DFT results

| Crystal | Symmetry | Case | Functional | Remark | Defect formation energy [eV] |
|---|---|---|---|---|---|
| InGaAlP₃ | Cc, No. 9 | neutral aluminum-site vacancy, 36-atom cell, from the pure elements | r2SCAN | - | 5.34 |
| Pd₈Au | I4/mmm, No. 139 | neutral antisite gold on the palladium sublattice (next to 2 Au and 10 Pd), 27-atom cell, Au-rich | BEEF-vdW | doubtful: it includes the strain energy of another functional's geometry | -0.01 |
| Hf₂PdNi₃Al₂ | P4̄m2, No. 115 | neutral antisite aluminum on the hafnium sublattice, 32-atom cell, from the pure elements | r²SCAN+rVV10 | - | 0.43 |
| Au₄AlP₁₀ | R3m, No. 160 | neutral gold-site vacancy (4-fold site), 30-atom cell, from the pure elements | PBEsol | - | 1.36 |
| Cd₃S₂Te | P6₃mc, No. 186 | neutral antisite cadmium on the tellurium sublattice, 48-atom cell, from the pure elements | PBEsol | - | 2.53 |
| BaCa₂Ti₂H₁₄ | I4/mmm, No. 139 | neutral titanium-site vacancy, 38-atom cell, from the pure elements | LDA | doubtful: it includes the strain energy of another functional's geometry | 5.67 |
| Ca3CoIn3Sn2 | P-62m | neutral Ca vacancy, 27-atom cell, from the pure elements | LDA | doubtful: it includes the strain energy of another functional's geometry | 2.11 |
| TiMo₆Al | C2/m, No. 12 | neutral molybdenum-site vacancy (next to 3 Al, 10 Mo and 1 Ti), 24-atom cell, from the pure elements | MACE-MPA-0 (machine-learned potential) | - | 2.63 |
| ordered In₀.₂₅Ga₀.₅Al₀.₂₅As | I4̄2m, No. 121 | neutral arsenic-site vacancy, 32-atom cell, from the pure elements | r2SCAN | - | 3.31 |
| TaWSe₄ | P6̄m2, No. 187 | neutral antisite selenium on the tungsten sublattice, 24-atom cell, from the pure elements | r²SCAN+rVV10 | - | 4.40 |
| YPtPdIn | P3̄m1, No. 164 | neutral platinum-site vacancy, 32-atom cell, from the pure elements | rev-vdW-DF2 | doubtful: it includes the strain energy of another functional's geometry | 1.87 |
| Ni | R3̄m, No. 166 | neutral hydrogen in an interstitial position, 27-atom cell, from the pure elements | PET-OMat-S (machine-learned potential) | - | 0.04 |